r²SCAN run on orthorhombic Fe3Co5 in Cmmm finished: interband ε2 (0.5 eV) = 28, interband ε2 (0.75 eV) = 13, interband ε2 (1 eV) = 11, interband ε2 (1.25 eV) = 10, interband ε2 (1.5 eV) = 14, interband ε2 (2 eV) = 17
r²SCAN run on orthorhombic Ti5Ta2Rh in Fmm2 finished: interband ε2 (0.5 eV) = 92, interband ε2 (0.75 eV) = 73, interband ε2 (1 eV) = 51, interband ε2 (1.25 eV) = 40, interband ε2 (1.5 eV) = 30, interband ε2 (2 eV) = 24
r²SCAN run on orthorhombic LuThPd2 in Amm2 finished: interband ε2 (3 eV) = 9.9, interband ε2 (5 eV) = 9.5
r²SCAN run on Ca3PtGa3Ge2 in P-62m finished: interband ε2 (3 eV) = 12, interband ε2 (5 eV) = 7.9
r2SCAN+rVV10 run on La2PtTe in R-3m finished: interband ε2 (0.5 eV) = 44, interband ε2 (0.75 eV) = 21, interband ε2 (1 eV) = 18, interband ε2 (1.25 eV) = 11, interband ε2 (1.5 eV) = 9.6, interband ε2 (2 eV) = 3.5
r²SCAN run on monoclinic CuGa5 in P2_1/m finished: interband ε2 (0.5 eV) = 140, interband ε2 (0.75 eV) = 98, interband ε2 (1 eV) = 54, interband ε2 (1.25 eV) = 44, interband ε2 (1.5 eV) = 44, interband ε2 (2 eV) = 34
r²SCAN run on tetragonal V3Si2 in P4/mbm finished: interband ε2 (0.5 eV) = 57, interband ε2 (0.75 eV) = 46, interband ε2 (1 eV) = 38, interband ε2 (1.25 eV) = 31, interband ε2 (1.5 eV) = 27, interband ε2 (2 eV) = 21
r²SCAN run on hexagonal YRh5 in P6/mmm finished: interband ε2 (3 eV) = 16, interband ε2 (5 eV) = 6.7
r²SCAN run on ScHfSb2 in R-3m finished: interband ε2 (0.5 eV) = 19, interband ε2 (0.75 eV) = 12, interband ε2 (1 eV) = 10, interband ε2 (1.25 eV) = 10, interband ε2 (1.5 eV) = 12, interband ε2 (2 eV) = 13
r²SCAN run on cubic NiRhZnSn in F-43m finished: interband ε2 (0.5 eV) = 23, interband ε2 (0.75 eV) = 8.1, interband ε2 (1 eV) = 7.5, interband ε2 (1.25 eV) = 8.6, interband ε2 (1.5 eV) = 10, interband ε2 (2 eV) = 10
r2SCAN+rVV10 run on trigonal In3Sb2 in P-3m1 finished: interband ε2 (3 eV) = 13, interband ε2 (5 eV) = 4.4
r²SCAN run on SnBiP2 in R-3m finished: interband ε2 (3 eV) = 12, interband ε2 (5 eV) = 2.3
r2SCAN+rVV10 run on monoclinic BaNiGa in C2/m finished: interband ε2 (0.5 eV) = 53, interband ε2 (0.75 eV) = 45, interband ε2 (1 eV) = 36, interband ε2 (1.25 eV) = 21, interband ε2 (1.5 eV) = 17, interband ε2 (2 eV) = 12
r²SCAN run on EuCd(OH)2Cl2 in P3m1 finished: interband ε2 (3 eV) = 0.17, interband ε2 (5 eV) = 0.84
r²SCAN run on tetragonal HfIr2Pd in P4/mmm finished: interband ε2 (0.5 eV) = 28, interband ε2 (0.75 eV) = 45, interband ε2 (1 eV) = 39, interband ε2 (1.25 eV) = 24, interband ε2 (1.5 eV) = 25, interband ε2 (2 eV) = 17
r²SCAN run on monoclinic TiTa6Ru2 in C2/m finished: interband ε2 (0.5 eV) = 69, interband ε2 (0.75 eV) = 49, interband ε2 (1 eV) = 41, interband ε2 (1.25 eV) = 36, interband ε2 (1.5 eV) = 33, interband ε2 (2 eV) = 30
r²SCAN run on SrPd2SiAs in I4mm finished: interband ε2 (3 eV) = 10, interband ε2 (5 eV) = 5.8
r²SCAN run on hexagonal Mg3PtGa3Si2 in P-62m finished: interband ε2 (3 eV) = 31, interband ε2 (5 eV) = 7.1
r²SCAN run on monoclinic Sm3Ru2Ge4 in C2/m finished: interband ε2 (0.5 eV) = 43, interband ε2 (0.75 eV) = 42, interband ε2 (1 eV) = 33, interband ε2 (1.25 eV) = 25, interband ε2 (1.5 eV) = 20, interband ε2 (2 eV) = 15
r²SCAN run on tetragonal NdPtSi in I4_1md finished: interband ε2 (0.5 eV) = 57, interband ε2 (0.75 eV) = 51, interband ε2 (1 eV) = 38, interband ε2 (1.25 eV) = 22, interband ε2 (1.5 eV) = 21, interband ε2 (2 eV) = 13
r²SCAN run on hexagonal CaYNi4Sn2 in P-6m2 finished: interband ε2 (3 eV) = 6.7, interband ε2 (5 eV) = 6.5
r²SCAN run on orthorhombic MgAg4Zn3 in Pmm2 finished: interband ε2 (3 eV) = 9.8, interband ε2 (5 eV) = 2.9
r²SCAN run on tetragonal ZrPd9Sn2 in P4/mmm finished: interband ε2 (0.5 eV) = 28, interband ε2 (0.75 eV) = 40, interband ε2 (1 eV) = 43, interband ε2 (1.25 eV) = 37, interband ε2 (1.5 eV) = 46, interband ε2 (2 eV) = 31
r²SCAN run on tetragonal Ti3CoPd2 in P4/mmm finished: interband ε2 (0.5 eV) = 75, interband ε2 (0.75 eV) = 55, interband ε2 (1 eV) = 39, interband ε2 (1.25 eV) = 29, interband ε2 (1.5 eV) = 20, interband ε2 (2 eV) = 14